Q: What does DFT-PBEsol give for NaTaN2 [I-42d]?
A: The Hill shear modulus is 35.64 GPa, the modulus of elasticity (Hill average) is 91.14 GPa, the C11 is 119.3 GPa, the C12 is 33.29 GPa and the C13 is 54.90 GPa.

Q: What does DFT-PBEsol give for a neutral F vacancy in RbNaHgF6 [P312] (27-atom cell) (remark: doubtful: the average over energy may be far from the value at the Fermi level itself, and can even change the other way)?
A: The D(E) averaged from about 0.4 eV below to about 0.4 eV above EF is 0.569 states/eV per atom.

Q: What does DFT-PBEsol give for a Ca₂YAu₃(010) slab [Cmmm] (7.6 Å film)?
A: The D(E) averaged from about 0.2 eV below to about 0.2 eV above EF is 0.651 states/eV per atom.

Q: What does PET-OMat-S (machine-learned potential) give for silicon on the copper site (Si(Cu)) (site 1 of 2) in kesterite Cu₂ZnSnSe₄ [I-4] (1 in 8)?
A: The substitutional energy is 1.78 eV.

Q: What does BLYP give for a zircon-type ScVO₄(110) slab [I4₁/amd] (7.2 Å film) (remark: doubtful: it includes the strain energy of another functional's geometry)?
A: The surface energy is 0.57 J/m².

Task: estimate the r2SCAN+SOC result for a neutral palladium vacancy defect (Vac(Pd)) (14-fold site) in Pd₃Au₂In₂ [R-3m] (28-atom cell).
Answer: D(E) averaged from about 0.4 eV below to about 0.4 eV above EF 0.339 states/eV per atom

Task: estimate the DFT-r2SCAN result for Sr₈TeSe₅ [C2/m].
Answer: average nearest-neighbor distance around Te (CN = 6) 3.247 angstrom and average nearest-neighbor distance around Se (CN = 6) 3.150 angstrom

Q: What does DFT (LDA) give for a Ge₃C(11-20) slab [R-3m] (7.3 Å film) (remark: doubtful: it includes the strain energy of another functional's geometry)?
A: The surface energy is 0.99 J/m².

Q: What does DFT-r2SCAN give for neutral antisite magnesium on the lanthanum sublattice (Mg(La)) (site 3 of 3) in SrMg₆La₅ [C2/m] (24-atom cell, from the pure elements)?
A: The formation enthalpy is 0.69 eV.

Task: estimate the DFT-r2SCAN result for germanium on the aluminum site (Ge(Al)) in In₂AlPSb₂ [I-4m2] (1 in 5) (remark: doubtful).
Answer: substitutional energy 1.31 eV

Task: estimate the DFT-HSE06 result for a neutral lanthanum vacancy defect (Vac(La)) (site 1 of 2) in La₆CO₅ [C2/m] (36-atom cell, from the pure elements) (remark: doubtful: it includes the strain energy of another functional's geometry).
Answer: formation enthalpy 2.28 eV

Task: estimate the PET-OMat-S (machine-learned potential) result for Cu₈Ti₂Pt [C2/m].
Answer: transverse wave speed cT in a polycrystalline solid 2.303 km/s and Debye temperature from elastic constants 327.7 K

Q: What does DFT-PBEsol give for a neutral tin vacancy defect (Vac(Sn)) (site 2 of 3) in AgIn₆Au₅Sn₃ [P1] (30-atom cell, from the pure elements)?
A: The formation enthalpy is 0.78 eV.

Q: What does DFT-PBEsol give for gadolinium on the bismuth site (Gd(Bi)) in dreyerite (BiVO₄) (1 in 6)?
A: The total magnetic moment per cell is 7 Bohr magnetons and the maximum site-projected spin moment is 6.825 Bohr magnetons.

Q: What does DFT-PBEsol give for Al₂SiS [I-42d]?
A: The electron effective mass is 0.33 mₑ.

Task: estimate the r2SCAN+D3(BJ) result for an Al₆P₅Sb(100) slab [C2] (5.9 Å film).
Answer: surface energy 1.20 J/m²